Computed values

La₈Ag in No. 139 by r²SCAN → bare conduction-electron plasma energy Ep 3.20 eV, minimum Drude plasma frequency over polarization directions 2.87 eV, energy of the lowest-lying plasmon 9.50 eV, Q_LSP (−ε′/ε″) at 633 nm 0.87, solar energy absorption of an opaque layer 25 %, visible transmittance T_vis at a film thickness of 10 nm 20 %
MgSn3 in I4/mmm by r²SCAN → bare conduction-electron plasma energy Ep 8.64 eV, minimum Drude plasma frequency over polarization directions 8.26 eV, energy of the lowest-lying plasmon 13.26 eV, Q_LSP (−ε′/ε″) at 633 nm 1.3, solar energy absorption of an opaque layer 16 %, visible transmittance T_vis at a film thickness of 10 nm 10 %